First-principles data

B3LYP-D4/C-PCM with no outer waters gives the aqueous [Co(C₃H₄N₂)₂(H₂O)₄]²⁺ ion (octahedral, quartet, ligand bound by 2 ring N, protonated at ring N ×2; ligand, in any protonation state: imidazole) a O-H bond length of the most positive H of 0.971 Å, a zero-point energy of 639.4 kJ/mol and a coordination number of Co of 6.

B3LYP-D4/C-PCM with no outer waters predicts that aqueous [SiF4(OH)]⁻ (trigonal bipyramidal, singlet) has a O-H bond length of the most positive H of 0.968 Å, a zero-point energy of 66.9 kJ/mol and a coordination number of Si of 5.

B3LYP-D4/C-PCM with no outer waters gives aqueous [TiO(SO4)(H2O)4] (distorted octahedral, singlet, ligand bound by 1 sulfuryl O; ligand, in any protonation state: sulfate) a O-H bond length of the most positive H of 0.971 Å, a zero-point energy of 314.7 kJ/mol and a coordination number of Ti of 6.

B3LYP-D4/C-PCM with no outer waters gives [MoO₂(C₄H₃O₅)(OH)]²⁻(aq) (distorted octahedral, singlet, ligand bound by 1 alcohol O and 2 carboxyl O; ligand, in any protonation state: L-malate) a O-H bond length of the most positive H of 0.972 Å, a zero-point energy of 250.4 kJ/mol and a coordination number of Mo of 6.

B3LYP-D4/C-PCM with no outer waters gives aqueous [Bi(NH3)(OH)(H2O)5]²⁺ (distorted pentagonal bipyramidal, singlet) a O-H bond length of the most positive H of 0.972 Å, a zero-point energy of 445.7 kJ/mol and a coordination number of Bi of 7.

B3LYP-D4/C-PCM with no outer waters predicts that [Fe(NH₃)₂(H₂O)₄]³⁺(aq) (octahedral sextet, five unpaired electrons) has a O-H bond length of the most positive H of 0.974 Å, a zero-point energy of 461.5 kJ/mol and a coordination number of Fe of 6.

B3LYP-D4/C-PCM with no outer waters gives aqueous-phase [Ta(H₂PO₂)(OH)₄(H₂O)] (octahedral, singlet, ligand bound by 1 O; ligand, in any protonation state: hypophosphite) a O-H bond length of the most positive H of 0.971 Å, a zero-point energy of 272.7 kJ/mol and a coordination number of Ta of 6.

B3LYP-D4/C-PCM with no outer waters gives [Zn(C₃H₃O₄)(H₂O)₅]+ in water (octahedral, singlet, ligand bound by 1 carboxyl O, protonated at carboxyl O; ligand, in any protonation state: malonate) a O-H bond length of the most positive H of 0.971 Å, a zero-point energy of 496.8 kJ/mol and a coordination number of Zn of 6.

B3LYP-D4/C-PCM with no outer waters predicts that ZrF₂(OH)₃(H₂O)⁻ (aq) (octahedral structure, 2S + 1 = 1) has a O-H bond length of the most positive H of 0.971 Å, a zero-point energy of 164.1 kJ/mol and a coordination number of Zr of 6.

B3LYP-D4/C-PCM with no outer waters predicts that aqueous [Fe(C2H9N2)(OH)(H2O)4]³⁺ (octahedral, sextet, ligand bound by 1 amine N, protonated at amine N; ligand, in any protonation state: ethylenediamine) has a O-H bond length of the most positive H of 0.972 Å, a zero-point energy of 629.0 kJ/mol and a coordination number of Fe of 6.

B3LYP-D4/C-PCM with no outer waters predicts that aqueous-phase [Ce(OH)₄(H₂O)₂] (six-coordinate, distorted octahedral, singlet spin state) has a O-H bond length of the most positive H of 0.971 Å, a zero-point energy of 238.8 kJ/mol and a coordination number of Ce of 6.

B3LYP-D4/C-PCM with no outer waters predicts that aqueous [MnF(OH)(H2O)4]⁺ (octahedral, quintet) has a O-H bond length of the most positive H of 0.972 Å, a zero-point energy of 295.8 kJ/mol and a coordination number of Mn of 6.

B3LYP-D4/C-PCM with no outer waters gives aqueous [Ni(NH3)2(H2O)4]²⁺ (octahedral, triplet) a O-H bond length of the most positive H of 0.971 Å, a zero-point energy of 458.7 kJ/mol and a coordination number of Ni of 6.

B3LYP-D4/C-PCM with no outer waters gives the aqueous [Fe(C₂H₅NO₂)(OH)(H₂O)₄]²⁺ ion (octahedral, sextet, ligand bound by 1 carboxyl O, protonated at amine N; ligand, in any protonation state: glycinate) a O-H bond length of the most positive H of 0.972 Å, a zero-point energy of 510.7 kJ/mol and a coordination number of Fe of 6.

B3LYP-D4/C-PCM with no outer waters predicts that aqueous [Co(H2PO4)(H2O)5]⁺ (octahedral, quartet, ligand bound by 1 phosphoryl O, protonated at phosphoryl O ×2; ligand, in any protonation state: phosphate) has a O-H bond length of the most positive H of 0.973 Å, a zero-point energy of 424.9 kJ/mol and a coordination number of Co of 6.

B3LYP-D4/C-PCM with no outer waters predicts that aqueous [Ni(H3SiO4)(H2O)5]⁺ (octahedral, triplet, ligand bound by 1 O, protonated at O ×3; ligand, in any protonation state: silicate) has a O-H bond length of the most positive H of 0.971 Å, a zero-point energy of 450.8 kJ/mol and a coordination number of Ni of 6.

B3LYP-D4/C-PCM with no outer waters predicts that [LaF(OH)(H₂O)₆]+ in water (distorted dodecahedral, singlet) has a O-H bond length of the most positive H of 0.970 Å, a zero-point energy of 402.9 kJ/mol and a coordination number of La of 8.

B3LYP-D4/C-PCM with no outer waters predicts that aqueous-phase [SbF(OH)₂(H₂O)] (singlet, see-saw structure) has a O-H bond length of the most positive H of 0.971 Å, a zero-point energy of 132.7 kJ/mol and a coordination number of Sb of 4.

B3LYP-D4/C-PCM with no outer waters gives NbO(HPO₄)(OH)₂(H₂O)⁻ (aq) (distorted octahedral, singlet, ligand bound by 2 phosphoryl O, protonated at phosphoryl O; ligand, in any protonation state: phosphate) a O-H bond length of the most positive H of 0.972 Å, a zero-point energy of 212.6 kJ/mol and a coordination number of Nb of 6.

B3LYP-D4/C-PCM with no outer waters gives the aqueous [Mn(NH₂OH)(H₂O)₅]²⁺ ion (octahedral, sextet, ligand bound by 1 O on N, protonated at amine N; ligand, in any protonation state: hydroxylamine) a O-H bond length of the most positive H of 0.971 Å, a zero-point energy of 428.3 kJ/mol and a coordination number of Mn of 6.

B3LYP-D4/C-PCM with no outer waters gives the aqueous [MoF(H₂O)₅]²⁺ ion (oct., spin mult. 4) a O-H bond length of the most positive H of 0.974 Å, a zero-point energy of 330.1 kJ/mol and a coordination number of Mo of 6.

B3LYP-D4/C-PCM with no outer waters gives aqueous [Ce(HO2)2(H2O)5]⁺ (distorted tricapped trigonal prismatic, doublet, ligand bound by 2 O and 2 OH, protonated at coordinated O ×2; ligand, in any protonation state: peroxide) a O-H bond length of the most positive H of 0.971 Å, a zero-point energy of 391.6 kJ/mol and a coordination number of Ce of 9.

B3LYP-D4/C-PCM with no outer waters gives aqueous-phase [Zr(C₂F₃O₂)(OH)₃(H₂O)₂] (distorted octahedral, singlet, ligand bound by 1 carboxyl O; ligand, in any protonation state: trifluoroacetate) a O-H bond length of the most positive H of 0.971 Å, a zero-point energy of 295.4 kJ/mol and a coordination number of Zr of 6.

B3LYP-D4/C-PCM with no outer waters predicts that a molecule of C₃H₆O₃ in an aqueous environment (singlet, protonated at alcohol O and carboxyl O; ligand, in any protonation state: L-lactate) has a O-H bond length of the most positive H of 0.983 Å and a zero-point energy of 247.4 kJ/mol.

B3LYP-D4/C-PCM with no outer waters predicts that [Ag(C₃H₄N₂)(H₂O)₃]+ in water (roughly tetrahedral, singlet, ligand bound by 1 ring N, protonated at ring N; ligand, in any protonation state: pyrazole) has a O-H bond length of the most positive H of 0.970 Å, a zero-point energy of 374.1 kJ/mol and a coordination number of Ag of 4.

B3LYP-D4/C-PCM with no outer waters predicts that [Zn(C₇H₅O₂)(H₂O)₅]+ in water (octahedral, singlet, ligand bound by 1 carboxyl O; ligand, in any protonation state: benzoate) has a O-H bond length of the most positive H of 0.971 Å, a zero-point energy of 594.4 kJ/mol and a coordination number of Zn of 6.

B3LYP-D4/C-PCM with no outer waters predicts that aqueous-phase [WF₅(H₂O)] (oct., spin mult. 2) has a O-H bond length of the most positive H of 0.976 Å, a zero-point energy of 91.4 kJ/mol and a coordination number of W of 6.

B3LYP-D4/C-PCM with no outer waters predicts that the aqueous [Y(HO₂)(H₂O)₆]²⁺ ion (distorted dodecahedral, singlet, ligand bound by 1 O and 1 OH, protonated at coordinated O; ligand, in any protonation state: peroxide) has a O-H bond length of the most positive H of 0.971 Å, a zero-point energy of 418.6 kJ/mol and a coordination number of Y of 8.

B3LYP-D4/C-PCM with no outer waters predicts that aqueous-phase [Ti(C₃H₃O₄)₂(OH)₂(H₂O)] (distorted octahedral, singlet, ligand bound by 3 carboxyl O, protonated at carboxyl O ×2; ligand, in any protonation state: malonate) has a O-H bond length of the most positive H of 0.979 Å, a zero-point energy of 480.8 kJ/mol and a coordination number of Ti of 6.

B3LYP-D4/C-PCM with no outer waters gives [Ru(C₁₀H₈N₂)(H₂O)₄]³⁺(aq) (octahedral, doublet, ligand bound by 2 ring N; ligand, in any protonation state: 2,2′-bipyridine) a O-H bond length of the most positive H of 0.974 Å, a zero-point energy of 699.6 kJ/mol and a coordination number of Ru of 6.

B3LYP-D4/C-PCM with no outer waters gives the aqueous [Al(C₆H₅O₃)(H₂O)₄]²⁺ ion (octahedral, singlet, ligand bound by 1 carbonyl O and 1 phenolic O; ligand, in any protonation state: maltolate) a O-H bond length of the most positive H of 0.973 Å, a zero-point energy of 539.3 kJ/mol and a coordination number of Al of 6.

B3LYP-D4/C-PCM with no outer waters predicts that [Sn(C₃H₄N₂)(OH)(H₂O)₂]+ in water (distorted seesaw, singlet, ligand bound by 1 ring N, protonated at ring N; ligand, in any protonation state: pyrazole) has a O-H bond length of the most positive H of 0.972 Å, a zero-point energy of 348.8 kJ/mol and a coordination number of Sn of 4.